First-principles data

According to optPBE-vdW, PbCdSn4S6 (space group P2/m, monoclinic) (under 4 GPa pressure) has a cell volume per atom of 23.6 Å³ per atom.

According to GFN1-xTB (tight binding), MoW3Se7Te (space group P3m1, trigonal) has a C33 of 94.06 GPa, a C44 of 20.47 GPa and a νH of 0.200.

At the PBEsol level, AlSc4N5 (space group I4/m) shows a lowest ω_opt(Γ) (< 0 if imaginary) of 103.9 1/cm.

According to AM05, Fe3Ni (space group Pm-3n, cubic) has a density of states N(E) averaged over approximately EF ± 0.2 eV of 1.198 states/eV per atom, a spin polarisation in the vicinity of the Fermi level of -53.32 % and a largest on-site spin moment of 2.504 Bohr magnetons.

At the GAM level, CdSrCrSnO6 (space group F-43m, cubic) shows a cell volume per atom of 12.6 Å³ per atom.

According to HSE06, AlAsO4 (space group C2221, orthorhombic) (biaxially strained by -2% in the (001) plane) has an average electron effective mass of 0.52 m₀.

At the PBEsol level, Ir7In (space group Fm-3m, cubic) shows a formation energy per atom of 0.05 eV atom⁻¹.

At the rSCAN level, WMoS2Te2 (space group P-3m1, trigonal) shows a theoretical bandgap of 0.00 eV.

At the SOGGA11 level, Ru2Co11NiZn2 (space group I4/mmm) (+2% biaxial strain in the (001) plane, other dimensions held) shows a density of states N(E) averaged over approximately EF ± 0.4 eV of 1.692 states/eV per atom, a spin polarisation in the vicinity of the Fermi level of -25.55 % and a largest on-site spin moment of 1.446 Bohr magnetons.

According to r2SCAN, Sc6As4TeS (space group C2/m) (+1% uniaxial strain along [001]) has a distance from As to its farthest first-shell neighbor of 2.772 angstrom and a ⟨ε⊥⟩ of -0.241 %.

At the r2SCAN level, Sr2Cu2MgO2Se2 (space group I4/mmm, tetragonal) (under 8 GPa pressure) shows an average electron effective mass of 0.25 m₀.

According to r2SCAN, ZrCo2Sb2 (space group P-3m1, trigonal) has a density of states N(E) averaged over approximately EF ± 0.2 eV of 0.710 states/eV per atom.